Q: What does CCSD(T)//ωB97X-D3(BJ) give for the gas-phase ion-pair formation e⁻ + Ge(OEt)2 → Ge(OEt)⁺ + OEt⁻ + e⁻ (remark: not checked against measurements)?
A: The thermochemical onset at 0 K is 8.76 eV.

Q: What does CCSD(T)//ωB97X-D3(BJ) give for the gas-phase ion-pair formation e⁻ + AsH(NMe2) → AsH⁻ + NMe2⁺ (rearranged) + e⁻ (remark: not checked against measurements)?
A: The thermochemical onset at 0 K is 7.04 eV.

Q: What does ωB97M-V//ωB97X-D3(BJ) give for the gas-phase dissociative ionization e⁻ + Y(NH2)(NMe2)2 → Y(NH2)(NMe2)⁺ + NMe2 + 2 e⁻ (remark: not checked against measurements)?
A: The thermochemical onset at 0 K is 8.85 eV.

Q: What does B2GP-PLYP-D3(BJ)//ωB97X-D3(BJ) give for the gas-phase dissociative ionization e⁻ + PdCp2 → PdCp + Cp⁺ + 2 e⁻ (remark: not checked against measurements; a ground state's spin is unsure; a structure keeps a stray imaginary mode)?
A: The thermochemical onset at 0 K is 10.85 eV.

Task: estimate the PBE0-D3(BJ)//ωB97X-D3(BJ) result for the gas-phase dissociative electron attachment e⁻ + NbCl4(OtBu) → NbCl4⁻ + OtBu (remark: not checked against measurements).
Answer: thermochemical onset at 0 K 0.79 eV

Q: What does PBE0-D3(BJ)//ωB97X-D3(BJ) give for the gas-phase dissociative ionization e⁻ + MoCl3(NMe2) → MoCl3 + NMe2⁺ (rearranged) + 2 e⁻ (remark: not checked against measurements)?
A: The thermochemical onset at 0 K is 8.69 eV.

Q: What does r²SCAN-D4//ωB97X-D3(BJ) give for the gas-phase dissociative ionization e⁻ + Pt(NH2)(acac) → Pt(acac)⁺ + NH2 + 2 e⁻ (acac: acetylacetonato) (remark: not checked against measurements)?
A: The thermochemical onset at 0 K is 10.58 eV.

Q: What does ωB97M-V//ωB97X-D3(BJ) give for the gas-phase dissociative ionization e⁻ + WCl5(NHtBu) → WCl5⁺ + NHtBu + 2 e⁻ (remark: not checked against measurements)?
A: The thermochemical onset at 0 K is 10.82 eV.

Q: What does CCSD(T)//ωB97X-D3(BJ) give for the gas-phase electron-impact dissociative ionization e + TaCl4(OSiH3) → TaCl4⁺ + SiH3O + 2e (remark: not checked against measurements)?
A: The thermochemical onset at 0 K is 11.96 eV.

Q: What does r²SCAN-D4//ωB97X-D3(BJ) give for the gas-phase dissociative electron attachment e⁻ + CrO2(NMe2)2 → CrO(NMe2)2 + O⁻ (remark: not checked against measurements; the double hybrid and the other functionals disagree)?
A: The thermochemical onset at 0 K is 4.24 eV.

Task: estimate the CCSD(T)//ωB97X-D3(BJ) result for the gas-phase ion-pair formation e⁻ + Mg(SiMe3)Cl → Mg(SiMe3)⁺ + Cl⁻ + e⁻ (remark: not checked against measurements).
Answer: thermochemical onset at 0 K 7.17 eV

Task: estimate the B2GP-PLYP-D3(BJ)//ωB97X-D3(BJ) result for the gas-phase ion-pair formation e⁻ + P(NEt2)2(OH) → P(NEt2)(OH)⁻ + NEt2⁺ (rearranged) + e⁻ (remark: not checked against measurements).
Answer: thermochemical onset at 0 K 7.60 eV

Q: What does ωB97M-V//ωB97X-D3(BJ) give for the gas-phase dissociative ionization e⁻ + As(OH)(OiPr)2 → As(OH)(OiPr)⁺ + OiPr + 2 e⁻ (remark: not checked against measurements)?
A: The thermochemical onset at 0 K is 10.39 eV.

Task: estimate the ωB97M-V//ωB97X-D3(BJ) result for the gas-phase dissociative ionization e⁻ + AlMe2(hmds) → AlMe2 + hmds⁺ (rearranged) + 2 e⁻ (hmds: bis(trimethylsilyl)amido) (remark: not checked against measurements).
Answer: thermochemical onset at 0 K 10.54 eV

Task: estimate the ωB97M-V//ωB97X-D3(BJ) result for the gas-phase dissociative ionization e⁻ + AsH(OiPr)2 → As(OiPr)2 + H⁺ + 2 e⁻ (remark: not checked against measurements).
Answer: thermochemical onset at 0 K 16.33 eV

Task: estimate the ωB97M-V//ωB97X-D3(BJ) result for electron-impact ion-pair formation from gas-phase Cr(CO)5(N2) producing Cr(CO)4(N2)⁻ and CO⁺ (remark: not checked against measurements).
Answer: thermochemical onset at 0 K 14.11 eV

Task: estimate the PBE0-D3(BJ)//ωB97X-D3(BJ) result for the gas-phase electron-impact dissociative ionization e + Cr(CO)4(NH3) → Cr(CO)4⁺ + NH3 + 2e (remark: not checked against measurements; a ground state's spin is unsure).
Answer: thermochemical onset at 0 K 8.26 eV

Task: estimate the PBE0-D3(BJ)//ωB97X-D3(BJ) result for the gas-phase electron-impact dissociative ionization e + Cr(C2H4)(CO)5 → Cr(CO)5⁺ + C2H4 + 2e (remark: not checked against measurements; the double hybrid and the other functionals disagree; a ground state's spin is unsure).
Answer: thermochemical onset at 0 K 9.15 eV

Task: estimate the PBE0-D3(BJ)//ωB97X-D3(BJ) result for the gas-phase dissociative ionization e⁻ + CoCp(CO)(thf) → CoCp(thf) + CO⁺ + 2 e⁻ (thf: tetrahydrofuran) (remark: not checked against measurements; the double hybrid and the other functionals disagree; a ground state's spin is unsure).
Answer: thermochemical onset at 0 K 15.47 eV

Q: What does r²SCAN-D4//ωB97X-D3(BJ) give for the gas-phase dissociative ionization e⁻ + NbF4(NEtMe) → NbF4⁺ + NEtMe + 2 e⁻ (remark: not checked against measurements)?
A: The thermochemical onset at 0 K is 11.07 eV.

Q: What does PBE0-D3(BJ)//ωB97X-D3(BJ) give for the gas-phase dissociative electron attachment e⁻ + P(NH2)(NHtBu)2 → P(NH2)(NHtBu)⁻ + NHtBu (remark: not checked against measurements)?
A: The thermochemical onset at 0 K is 2.71 eV.

Q: What does r²SCAN-D4//ωB97X-D3(BJ) give for the gas-phase dissociative ionization e⁻ + Sn(iPr)(NMe2)2 → Sn(iPr)(NMe2) + NMe2⁺ (rearranged) + 2 e⁻ (remark: not checked against measurements)?
A: The thermochemical onset at 0 K is 7.10 eV.

Q: What does CCSD(T)//ωB97X-D3(BJ) give for the gas-phase dissociative electron attachment e⁻ + SnMe2(CF3) → SnMe2⁻ + CF3 (remark: not checked against measurements)?
A: The thermochemical onset at 0 K is 0.95 eV.

Task: estimate the ωB97M-V//ωB97X-D3(BJ) result for the gas-phase dissociative ionization e⁻ + AsMe2(NEtMe) → AsMe(NEtMe) + CH3⁺ + 2 e⁻ (remark: not checked against measurements).
Answer: thermochemical onset at 0 K 12.35 eV